Crystal & Theory & Remark & Formation energy E_f with respect to gaseous CH4, NH3 and H2 [eV] \\
\hline
CH3CH(CH3)NCHCHNC(CH3)CH3 adsorbed on the Ni (111) facet & r2SCAN+rVV10//rev-vdW-DF2 & the same calculation in rev-vdW-DF2 missed its lab check & 6.71 \\